Calculated properties

Task: estimate the DFT (r2SCAN) result for AgZr2TeO8 (space group C2/m).
Answer: average atomic basin volume of silver from Bader analysis 14.7 Å^3, average atomic basin volume of zirconium from Bader analysis 10.4 Å^3, average atomic basin volume of tellurium from Bader analysis 8.3 Å^3 and average atomic basin volume of oxygen from Bader analysis 13.3 Å^3

Q: What does r²SCAN+rVV10 give for CeTl3Br2Cl6 (space group P2/m)?
A: The average atomic basin volume of thallium from Bader analysis is 30.4 Å^3, the average atomic basin volume of cerium from Bader analysis is 17.8 Å^3, the average atomic basin volume of bromine from Bader analysis is 40.9 Å^3 and the average atomic basin volume of chlorine from Bader analysis is 33.3 Å^3.

Task: estimate the r²SCAN+rVV10 result for C9H11IO3 (space group P-1).
Answer: average atomic basin volume of carbon from Bader analysis 8.2 Å^3, average atomic basin volume of hydrogen from Bader analysis 5.9 Å^3, average atomic basin volume of oxygen from Bader analysis 15.5 Å^3 and average atomic basin volume of iodine from Bader analysis 47.1 Å^3

Task: estimate the DFT (r2SCAN) result for In4Mg3Sr2 (space group Cmce).
Answer: average atomic basin volume of strontium from Bader analysis 22.1 Å^3, average atomic basin volume of magnesium from Bader analysis 10.4 Å^3 and average atomic basin volume of indium from Bader analysis 43.7 Å^3

Task: estimate the r²SCAN+rVV10 result for Tl2Hg3S4 (space group C2/c).
Answer: average atomic basin volume of thallium from Bader analysis 28.2 Å^3, average atomic basin volume of mercury from Bader analysis 23.3 Å^3 and average atomic basin volume of sulfur from Bader analysis 25.7 Å^3

Q: What does r²SCAN+rVV10 give for Zr2PuK3Te6 (space group C2/m)?
A: The average atomic basin volume of potassium from Bader analysis is 22.0 Å^3, the average atomic basin volume of plutonium from Bader analysis is 23.4 Å^3, the average atomic basin volume of zirconium from Bader analysis is 16.5 Å^3 and the average atomic basin volume of tellurium from Bader analysis is 45.6 Å^3.

Q: What does DFT (r2SCAN) give for Al3Ag5 (space group P-1)?
A: The average atomic basin volume of silver from Bader analysis is 19.0 Å^3 and the average atomic basin volume of aluminum from Bader analysis is 12.2 Å^3.

Task: estimate the DFT (r2SCAN) result for AuNiLaGe2 (space group I-4m2).
Answer: average atomic basin volume of lanthanum from Bader analysis 21.6 Å^3, average atomic basin volume of nickel from Bader analysis 15.0 Å^3, average atomic basin volume of gold from Bader analysis 21.9 Å^3 and average atomic basin volume of germanium from Bader analysis 18.5 Å^3